DFT results

Within r2SCAN ΔSCF on r2SCAN+rVV10 geometries, a surface O atom (bonded to 3 Hf, and to Si of the adsorbate; 2.5 Å below the adsorbate-free surface's top heavy atom) beside intact adsorbed SiH2 on amorphous HfO2 with 6.7 OH groups/nm² (coverage 0.84 per nm²) (remark: its lab check passed, but had no case like this; one small patch, and a learned potential made the glass; at best metastable, as a reacted form is lower; a bond of the surface opens) is found to have an E_B(O 1s) (adsorbate-free surface E_vac = 0, calibrated to one experimental line) of 535.16 eV, an O 1s core-level shift with respect to the substrate line of 0.81 eV, an O 1s CLS in the initial-state approximation, relative to the substrate peak of 0.72 eV and an O 1s final-state shift vs. the substrate line of 0.09 eV.